otherwise H-covered Si(001)-2×1, reaction SiCl4(g) → SiCl3* + Cl* (dissociative adsorption) at the two atoms of one dimer (bare Si and bare Si), 2.36 nm² cell by r2SCAN+rVV10 -> Si–Si distance for the bond formed in the reaction, in the product 2.34 Å, length of the newly formed Cl-Si bond in the product 2.08 Å